Computed values

## a single Ni adatom at an A step (with a square microfacet) of Al(111)
r2SCAN+rVV10 results
remark: this method missed its lab check on barriers; the adatom is metastable, as it's lower once it enters or rearranges the surface; it may sink or react before it hops
hopping barrier on the upper terrace: 0.093 eV
hopping barrier along the step's foot: 0.849 eV
barrier for descending the step by a hop, from its upper edge: 0.141 eV
Ehrlich-Schwoebel barrier by a hop (descent saddle less terrace saddle): 0.048 eV
barrier for descending the step by exchange, from its upper edge: 0.141 eV
Ehrlich-Schwoebel barrier by exchange (descent saddle less terrace saddle): 0.048 eV